Computed values

formula  case  functional  remark  ΔEB(O 1s, initial state) with respect to the pristine-film O average [eV]  O 1s binding energy shift without final-state effects, relative to the same atom in the absence of the defect [eV]
amorphous Ga2O3  O atom (of a hydroxyl; neighbours Ga at 1.89 Å (which has 5 O), Ga at 1.96 Å (5 O); H at 0.980 Å; 0.98 Å from the defect) at interstitial H (charge -1; as a hydroxyl; nearest metals Ga at 2.4 Å, Ga at 2.4 Å, Ga at 2.5 Å, Ga at 2.8 Å and Ga at 3.2 Å)  r²SCAN  not checked against measurements; a learned potential made the glass; metals trap two of the electrons, and in HSE06 such forms are almost never as stable as charge +1; includes a lasting rearrangement of the glass; without the cell's charged background, about 0.2 eV higher per unit of positive charge; with the core hole its sign may differ  0.29  0.82
low-density amorphous structure of InGaZnO4 at 5.24 grams per cubic centimetre  O atom (bonded to 1 In, 1 Ga and 1 Zn; 2.14 Å from the defect) at interstitial H (charge +1; as a hydroxyl; nearest metals Ga at 2.4 Å, Zn at 2.5 Å, Ga at 2.7 Å, Ga at 3.4 Å and Zn at 3.5 Å)  r²SCAN  not checked against measurements; a learned potential made the glass; without the cell's charged background, about 0.2 eV higher per unit of positive charge; with the core hole its sign may differ  0.04  0.15
non-crystalline In–Ga–Zn oxide with [In]:[Ga]:[Zn] = 2:1:2  O atom (bonded to 1 In, 1 Ga and 2 Zn; 3.05 Å from the defect) at an O vacancy (charge 0; the missing O was bonded to 1 In, 1 Ga and 1 Zn; nearest metals Ga at 1.6 Å, Zn at 1.6 Å, In at 2.0 Å, In at 3.5 Å and Ga at 3.6 Å)  r²SCAN  not checked against measurements; a learned potential made the glass; with the core hole its sign may differ  0.10  0.04
non-crystalline In-Zn oxide of metal composition In:Zn = 1:3  O atom (bonded to 1 In and 3 Zn; 2.62 Å from the defect) at an O vacancy (charge +2; the missing O was bonded to 2 In and 2 Zn; nearest metals In at 2.1 Å, Zn at 2.6 Å, Zn at 2.6 Å, In at 2.7 Å and Zn at 3.2 Å)  r²SCAN  not checked against measurements; a learned potential made the glass; includes a lasting rearrangement of the glass; without the cell's charged background, about 0.2 eV higher per unit of positive charge; with the core hole its sign may differ  0.26  0.09
non-crystalline In-Zn oxide of metal composition In:Zn = 1:1  O atom (bonded to 4 In; 3.30 Å from the defect) at an O vacancy (charge 0; the missing O was bonded to 1 In and 3 Zn; nearest metals In at 1.5 Å, Zn at 1.7 Å, Zn at 2.4 Å, Zn at 2.4 Å and In at 3.4 Å)  r²SCAN  not checked against measurements; a learned potential made the glass; with the core hole its sign may differ  -0.11  0.05
amorphous In-Ga-Zn oxide (In:Ga:Zn = 1:3:6)  O atom (neighbours Ga at 1.80 Å (which has 4 O), Ga at 1.85 Å (4 O), Zn at 2.06 Å (4 O); 3.22 Å from the defect) at an O vacancy (charge +2; the missing O was bonded to 2 Ga and 1 Zn; nearest metals Ga at 1.8 Å, Zn at 2.0 Å, Ga at 2.7 Å, Zn at 3.0 Å and Zn at 3.5 Å)  r²SCAN  not checked against measurements; a learned potential made the glass; includes a lasting rearrangement of the glass; without the cell's charged background, about 0.2 eV higher per unit of positive charge; with the core hole its sign may differ  -0.12  -0.76
non-crystalline In–Ga–Zn oxide with [In]:[Ga]:[Zn] = 3:1:2  O atom (bonded to 3 In and 1 Zn; 3.47 Å from the defect) at interstitial H (charge -1; as a hydroxyl; nearest metals Zn at 2.5 Å, Ga at 2.6 Å, Zn at 2.6 Å, Zn at 2.6 Å and In at 2.7 Å)  r²SCAN  not checked against measurements; a learned potential made the glass; it may ionize in a larger cell; metals trap two of the electrons, and in HSE06 such forms are almost never as stable as charge +1; includes a lasting rearrangement of the glass; without the cell's charged background, about 0.2 eV higher per unit of positive charge; with the core hole its sign may differ  0.19  0.05
non-crystalline In–Ga–Zn oxide with [In]:[Ga]:[Zn] = 1:1:4  O atom (bonded to 1 In, 2 Ga and 1 Zn; 3.56 Å from the defect) at an O vacancy holding two H (charge +2; as one H on metal and a hydroxyl; the missing O was bonded to 1 In and 3 Zn; nearest metals Zn at 1.9 Å, Zn at 2.0 Å, Zn at 2.4 Å, In at 2.6 Å and Ga at 3.1 Å)  r²SCAN  not checked against measurements; a learned potential made the glass; without the cell's charged background, about 0.2 eV higher per unit of positive charge; with the core hole its sign may differ  0.65  0.01